Within r2SCAN+rVV10 with HSE06 band edges, monolayer GeSe contacted by Os(101̄0) (remark: the sheet didn't stay whole; this method failed a lab check: a barrier's change between two contacts, against spectra) is found to have a ΦBn of 0.966 eV and a ΦBp of 0.904 eV. Within r2SCAN with HSE06 band edges, Tm deposited on GaP(001) (remark: this method failed a lab check: a barrier's change between two contacts on one III–V crystal; this method failed a lab check: a barrier's change between two nitrides or other such compounds on Si or Ge; 4f levels left out) is found to have a ΦBn of 1.01 eV and a ΦBp of 1.22 eV. Within r2SCAN with HSE06 band edges, NiGa deposited on AlAs(001) (remark: this method failed a lab check: a barrier's change between two contacts on one III–V crystal; this method failed a lab check: a barrier's change between two nitrides or other such compounds on Si or Ge) is found to have a ΦBn of 0.942 eV and a ΦBp of 1.05 eV. Within r2SCAN with HSE06 band edges, Ir deposited on InP(110) (remark: this method failed a lab check: a barrier's change between two contacts on one III–V crystal; this method failed a lab check: a barrier's change between two nitrides or other such compounds on Si or Ge) is found to have a ΦBn of 0.112 eV and a ΦBp of 1.22 eV.